Calculated properties

## AgSbAsF12 [P1]
HSE12s results
theoretical energy gap: 0.00 eV

## K2PtSe2 [Immm]
DFT-r2SCAN results
theoretical energy gap: 1.21 eV

## In3AlAs2P2 [P3m1]
optB88-vdW results
theoretical energy gap: 0.41 eV

## MoWTe4 [P-6m2], superlattice, 1/1 stacking
DFT-HSE06 results
theoretical energy gap: 1.21 eV